DFT results

La4LuSc3O12 (space group P-1, #2); HSE; volume: 14 Å³ per atom